Calculated properties

We ran rVV10 on W3SnS4Se4 (space group Pm, No. 6) and found that its density of states within about 0.4 eV of the Fermi level is 0.238 states/eV per atom.
When the (010) facet of Na2CuF4 (space group P21/c, No. 14) (film 13.8 angstroms in thickness) is calculated with GGA-PBEsol, the electron affinity is 4.4 eV.
We ran LDA on Sn substituting for Al (9-fold site) in La3NiAl5 (space group P31m) (1 in 15) and found that its density of states within about 0.4 eV of the Fermi level is 0.636 states/eV per atom.
When TaNb3Pt5 (space group Imm2, No. 44) is calculated with PET-OMat-S (machine-learned potential), the formation energy is -0.5 eV/atom.
We ran r²SCAN on titanium substituting for chromium in YCr2O6 (space group P-31m, No. 162) (substituted fraction x = 1/6) (remark: doubtful) and found that its substitution energy is -3.3 eV.
We ran r2SCAN+D3(BJ) on a two-dimensional structure of AgInP2Se6 (space group P-31c, No. 163) (2 monolayers) and found that its ionization energy is 5.6 eV.
When a neutral scandium vacancy (next to 3 S) in Sc8PTe3S3 (space group R-3m, No. 166) (30-atom simulation cell) is calculated with r²SCAN, the mean outward shift of the defect site's first shell of neighbours is 0.014 Å and the largest shift of a host atom is 0.140 Å.
We ran HISS on a (100) slab of YPd2Au8 (film thickness ~7 Å, plane indexed on the ordered lattice, Ag replacing the outermost Au atoms) (remark: doubtful) and found that its work function is 4.6 eV.